Computed values

- dititanium nitride (Ti<sub>2</sub>N) in P4<sub>2</sub>/mnm, one added atom of silicon, on a N site, having kicked out the N atom: r2SCAN magnetic moment of Si 0 μB, relaxation volume 19.1 Å³, shortest Si-Ti distance 2.27 Å